Simulation summary

At the r2SCAN+SOC level, Li2MnVP2O8 (P21/m) shows a magnetocrystalline anisotropy constant of 0.033 MJ/m³ and an anisotropy energy E_ani of 0.015 meV per magnetic atom.
According to r2SCAN shifted to the HSE06 gap, SrLi2K2F7 (C2/m) has a zero-frequency electronic refractive index of 2.81 and a n(589 nm) of 1.33.
At the r2SCAN level, the 197Au Mössbauer spectrum of InZnAu4Sr (I-4m2) shows an Au quadrupole splitting of 1.27 mm/s, an EFG tensor eigenvalue V_zz for Au of 12.0 ×10²¹ V/m² and an Au quadrupolar asymmetry parameter η_Q of 0.07.
At the r2SCAN+rVV10 level, P-43m Cu3VS4(100) on F-43m BN(110) shows a work per unit area to separate the interface into two free surfaces of 0.50 J m⁻².
According to r2SCAN, AuLaO3 (P21/m) has an rms atomic displacement of lanthanum per Cartesian direction at 0 K of 0.033 Å, an rms atomic displacement of gold per Cartesian direction at 0 K of 0.029 Å and an rms atomic displacement of oxygen per Cartesian direction at 0 K of 0.056 Å.
At the r2SCAN+SOC level, Al2Co3Hf (P-3m1) shows a magnetocrystalline anisotropy constant of 0.23 MJ/m³ and an anisotropy energy E_ani of 0.037 meV per magnetic atom.
At the r2SCAN+rVV10 shifted to the HSE06 gap level, C2N3S3 (P21/c) shows a n(589 nm) of 1.72.
According to r2SCAN+SOC, C16H20Br6N6O2Re (P-1) has a magnetocrystalline anisotropy constant of 0.30 MJ/m³ and an anisotropy energy E_ani of 1.2 meV per magnetic atom.
According to r2SCAN+rVV10, Pd3CaSr2Sb4 (P-4m2) has a B/G ratio of 3.53.
At the r2SCAN+rVV10 with HSE06 band edges level, BiOBr monolayer supported on VSe2 (remark: this method failed a lab check: a barrier's change between two contacts, against spectra) shows an electron Schottky barrier of 0.231 eV.
According to r2SCAN+rVV10, the 193Ir Mössbauer spectrum of IrTlNa2Cl8 (P2/m) has an Ir quadrupole splitting of -2.76 mm/s, an EFG tensor eigenvalue V_zz for Ir of -17.9 ×10²¹ V/m² and an Ir quadrupolar asymmetry parameter η_Q of 0.08.
At the r2SCAN level, NbTiZr (I212121) shows a density of electronic states at ε_F of 1.65 per eV per atom.
At the r2SCAN level, Al2NiCo (P4/mmm) shows a real part of the dielectric function at 633 nm of -0.54.
At the r2SCAN level, Zn2AuLa (Cmcm) shows an EFG tensor eigenvalue V_zz for Au of 25.3 ×10²¹ V/m² and an Au quadrupolar asymmetry parameter η_Q of 0.38.
According to r2SCAN+SOC, Bi3Te2S (P-3m1) (remark: The undoped crystal's own electrons and holes change the coefficient by 10 μV/K or more up to 10¹⁹ per cm³ at 300 K, up to 10²⁰ at 600 K and up to 10²⁰ at 900 K, and the second set's often at heavier doping and lower temperature too. Those values hang on the gap, and on giving electrons and holes the same relaxation time. r2SCAN usually makes a gap too narrow. HSE06 gives these bands a gap of 0.04 eV) has an intrinsic σ/τ along c at 300 K of 0.29 ×10¹⁸ per Ω m s, an intrinsic σ/τ along c at 600 K of 0.74 ×10¹⁸ per Ω m s and an intrinsic σ/τ along c at 900 K of 1.3 ×10¹⁸ per Ω m s.
At the r2SCAN level, PdLaSr (C2/m) shows an abs(C_Q) for La of 16.9 MHz, a highest-frequency La NQR line of 3.42 MHz, an EFG tensor eigenvalue V_zz for Pd of -5.92 ×10²¹ V/m², a Pd quadrupolar asymmetry parameter η_Q of 0.38, an abs(C_Q) for Pd of 94.5 MHz and a highest-frequency Pd NQR line of 27.6 MHz.
At the r2SCAN+rVV10 level, the 197Au Mössbauer spectrum of AuCs2HCl6 (I4/mmm) shows an Au quadrupole splitting of -0.16 mm/s, an EFG tensor eigenvalue V_zz for Au of -1.48 ×10²¹ V/m² and an Au quadrupolar asymmetry parameter η_Q of 0.00.
According to r2SCAN, CoFe4Ge2 (R-3m) has a lowest bulk plasmon energy of 19.25 eV.
According to r2SCAN, the 193Ir Mössbauer spectrum of ZnIr2Mn (Fm-3m) has an Ir quadrupole splitting of 0.17 mm/s, an EFG tensor eigenvalue V_zz for Ir of 1.13 ×10²¹ V/m² and an Ir quadrupolar asymmetry parameter η_Q of 0.00.
At the r2SCAN+rVV10 with HSE06 band edges level, Bi2Te3 on Sb2Te2Se (remark: unreliable, as it has next to no gap) shows a conduction band offset E_c(top layer) − E_c(bottom layer) of -0.708 eV.
At the r2SCAN with HSE06 band edges level, the Hf_Zr defect in antipolar orthorhombic ZrO2 (in the growth that favours it most) (remark: further charges may be stable) shows an E_form (E_F at midgap) of 0.05 eV.
According to r2SCAN with HSE06 band edges, the Nb_Hf defect in Hf3O3N2 (Cmcm) (site 8f at 0 0.14 0.56, in the growth that favours it most) (remark: further charges may be stable) has an E_form (E_F at midgap) of 0.74 eV.
According to r2SCAN shifted to the HSE06 gap, IrSr3NaO6 (R-3c) has an optical absorption coefficient for vertical transitions at a wavelength of 589 nm of 5.6 per μm.
At the r2SCAN shifted to the HSE06 gap level, AlNa3F7 (P-1) shows an Abbe's number of 7.7.
At the r2SCAN+SOC level, ZrVPt6 (P4/mmm) shows a vanadium orbital moment m_orb for S ∥ c of 0.040 μB.
According to r2SCAN, Zn2CaBa2 (P4/mbm) has an abs(C_Q) for Ca of 1.73 MHz, a highest-frequency Ca NQR line of 0.370 MHz, an EFG tensor eigenvalue V_zz for Zn of 3.70 ×10²¹ V/m², a Zn quadrupolar asymmetry parameter η_Q of 0.28, an abs(C_Q) for Zn of 10.9 MHz and a highest-frequency Zn NQR line of 3.23 MHz.
According to r2SCAN, La7Pd2Zn (P4/mbm) has a plasma frequency of 1.94 eV, a Fermi velocity v_F (rms) of 2.22 ×10⁵ m/s, a figure of merit ρ_0λ of 31.0 ×10⁻¹⁶ Ω m², a lowest free-carrier plasma energy of 1.72 eV, an ω_p,max of 2.32 eV and a resistivity × MFP along the best axis of 23.1 ×10⁻¹⁶ Ω m².
At the r2SCAN+rVV10 with HSE06 band edges level, BiOI monolayer supported on W (110) (remark: this method failed a lab check: a barrier's change between two contacts, against spectra) shows an electron Schottky barrier of -0.669 eV.
According to r2SCAN, Ti5AuZn6 (Immm) has an EFG tensor eigenvalue V_zz for Au of 12.8 ×10²¹ V/m², an Au quadrupolar asymmetry parameter η_Q of 0.36, an abs(C_Q) for Au of 170 MHz and a highest-frequency Au NQR line of 86.6 MHz.
According to r2SCAN, ZnCu5 (C2/m) has a lowest bulk plasmon energy of 10.44 eV.
According to HSE06+SOC, electron carriers in TiSrSiO5 (C2/c) has a thermoelectric power (TEP) at 300 K with doping of 1e+18 per cubic centimetre of -712 μV/K, a thermoelectric power (TEP) at 300 K with doping of 1e+19 per cubic centimetre of -514 μV/K, a thermoelectric power (TEP) at 300 K with doping of 1e+20 per cubic centimetre of -317 μV/K and a thermoelectric power (TEP) at 300 K with doping of 1e+21 per cubic centimetre of -129 μV/K.
According to r2SCAN, Mn8TaTi3 (P3m1) has an E_above_hull of 2 meV per atom.